Simulation summary

[HSE06] Ca₂SnI₃ (P3m1): calculated band gap = 1.30 eV
[r2SCAN] Cs2Ag3ZrF12 (C2): largest atomic moment = 0.50 μB, magnetisation = 0.00 T, lead of parallel spins over the best other order = -61 meV per magnetic atom
[r2SCAN] Y₄MgFe(211) surface (F4̄3m): surface energy = 1.07 J/m²
[r2SCAN, harmonic] LaCuAl₃ (I4mm): lowest optical phonon at Γ (negative if imaginary) by r2SCAN = 111 cm⁻¹, highest phonon at Γ without the LO shift by r2SCAN = 327 cm⁻¹, lowest phonon among the waves that double the cell (negative if imaginary) by r2SCAN = 91 cm⁻¹, most imaginary phonon (negative, or 0 if there is none) by r2SCAN = 0 cm⁻¹, top of the phonon spectrum by r2SCAN = 335 cm⁻¹, mean phonon frequency by r2SCAN = 202 cm⁻¹